DFT results

Q: What does PBEsol give for monoclinic HgAu$_2$Cl$_2$Br$_2$ [C2, No. 5]?
A: The electron band mass is 0.42 m₀.

Q: What does PBEsol+D3(BJ) give for rhombohedral ZnSiN$_2$ [R3m, No. 160]?
A: The electron band mass is 0.23 m₀.